DFT results

Task: estimate the DFT-PBEsol result for Sc3Ni2Ag [No. 123] (remark: without LO-TO splitting).
Answer: highest Γ-point phonon frequency 263 1/cm

Q: What does SevenNet-l3i5 (machine-learned potential) give for Sr2ReCdO6 [No. 225] (remark: without LO-TO splitting)?
A: The highest Γ-point phonon frequency is 807 1/cm.

Q: What does MACE-MPA-0 (machine-learned potential) give for Sc2CuAgO4 [No. 187] (remark: without LO-TO splitting)?
A: The highest Γ-point phonon frequency is 699 1/cm.

Task: estimate the DFT-PBEsol result for Nb5CoSi2 [No. 115] (remark: without LO-TO splitting).
Answer: highest Γ-point phonon frequency 321 1/cm

Q: What does MACE-MPA-0 (machine-learned potential) give for Pb3Si [No. 51] (remark: without LO-TO splitting)?
A: The highest Γ-point phonon frequency is 269 1/cm.

Q: What does DFT-PBEsol give for hexagonal close-packed nickel (-3% isotropic strain within the (10-10) plane) (remark: without LO-TO splitting)?
A: The highest Γ-point phonon frequency is 340 1/cm.

Task: estimate the MACE-MPA-0 (machine-learned potential) result for Ru6CoIr [Pm-3] (remark: without LO-TO splitting).
Answer: highest Γ-point phonon frequency 315 1/cm

Task: estimate the DFT-r2SCAN result for Na2UO3 [No. 12] (remark: doubtful; without LO-TO splitting).
Answer: highest Γ-point phonon frequency 526 1/cm

Q: What does MACE-MPA-0 (machine-learned potential) give for Ti3W3Al2C4 [P3m1] (remark: without LO-TO splitting)?
A: The highest Γ-point phonon frequency is 706 1/cm.

Q: What does DFT-PBEsol give for C6H28N6S6Ge2 [No. 2] (using the C6H28N6S6Sn2 cell parameters) (remark: without LO-TO splitting)?
A: The highest Γ-point phonon frequency is 3280 1/cm.

Task: estimate the MACE-MPA-0 (machine-learned potential) result for Co2PdPt4 [No. 107] (remark: without LO-TO splitting).
Answer: highest Γ-point phonon frequency 221 1/cm

Task: estimate the SevenNet-l3i5 (machine-learned potential) result for Cu2MnGeS2Te2 [No. 5] (remark: without LO-TO splitting).
Answer: highest Γ-point phonon frequency 290 1/cm

Task: estimate the DFT (LDA) result for NbInF3 [Pm-3m] (remark: without LO-TO splitting).
Answer: highest Γ-point phonon frequency 452 1/cm

Q: What does MACE-MPA-0 (machine-learned potential) give for BaPbHf2O6 [No. 25] (remark: without LO-TO splitting)?
A: The highest Γ-point phonon frequency is 710 1/cm.

Q: What does DFT-HSE06 give for Mo3Fe [No. 223] (remark: without LO-TO splitting)?
A: The highest Γ-point phonon frequency is 273 1/cm.

Task: estimate the PET-OMat-S (machine-learned potential) result for Mg3STe2 [No. 44] (remark: without LO-TO splitting).
Answer: highest Γ-point phonon frequency 316 1/cm

Q: What does rVV10 give for In2Te2ClBr [No. 8] (remark: without LO-TO splitting)?
A: The highest Γ-point phonon frequency is 274 1/cm.

Task: estimate the SevenNet-0 (machine-learned potential) result for Ni5Ag3 [No. 65] (remark: without LO-TO splitting).
Answer: highest Γ-point phonon frequency 227 1/cm

Q: What does SevenNet-l3i5 (machine-learned potential) give for NaUS4 [R-3m] (remark: without LO-TO splitting)?
A: The highest Γ-point phonon frequency is 321 1/cm.

Task: estimate the PET-OMat-S (machine-learned potential) result for FeCoB2 [Amm2] (remark: without LO-TO splitting).
Answer: highest Γ-point phonon frequency 698 1/cm

Task: estimate the PET-OMat-S (machine-learned potential) result for KTiTe2 [R3m] (remark: without LO-TO splitting).
Answer: highest Γ-point phonon frequency 229 1/cm

Task: estimate the r²SCAN+D3(BJ) result for C2As2O6S2 [No. 15] (pressure: 6 GPa) (remark: without LO-TO splitting).
Answer: highest Γ-point phonon frequency 1615 1/cm

Task: estimate the PET-OMAD-S+D3(BJ) (machine-learned potential) result for C17H22B10 [P-1] (at 1 GPa) (remark: without LO-TO splitting).
Answer: highest Γ-point phonon frequency 3133 1/cm

Task: estimate the DFT-PBEsol result for Sr2Pd2Ag [No. 15] (remark: without LO-TO splitting).
Answer: highest Γ-point phonon frequency 172 1/cm

Q: What does Stillinger-Weber (force field) give for Cd3Hg2S4Te [No. 44] (remark: without LO-TO splitting)?
A: The highest Γ-point phonon frequency is 374 1/cm.

Task: estimate the PET-OMat-S (machine-learned potential) result for MnNbO3 [R-3] (remark: without LO-TO splitting).
Answer: highest Γ-point phonon frequency 647 1/cm

Q: What does PET-OMat-S (machine-learned potential) give for AgSi2Sb2As [Cc] (remark: without LO-TO splitting)?
A: The highest Γ-point phonon frequency is 339 1/cm.

Task: estimate the MACE-MPA-0 (machine-learned potential) result for Hf2ZnAl [No. 123] (remark: without LO-TO splitting).
Answer: highest Γ-point phonon frequency 258 1/cm

Q: What does DFT-PBEsol give for Nb3Mo2Al [No. 123] (remark: without LO-TO splitting)?
A: The highest Γ-point phonon frequency is 313 1/cm.

Task: estimate the MACE-MPA-0 (machine-learned potential) result for CaTiGe2O7 [C2] (remark: without LO-TO splitting).
Answer: highest Γ-point phonon frequency 808 1/cm

Task: estimate the EAM (force field) result for CoPt6Pd5 [No. 65] (remark: without LO-TO splitting).
Answer: highest Γ-point phonon frequency 204 1/cm

Q: What does SevenNet-l3i5 (machine-learned potential) give for HgAg4 [No. 71] (remark: without LO-TO splitting)?
A: The highest Γ-point phonon frequency is 124 1/cm.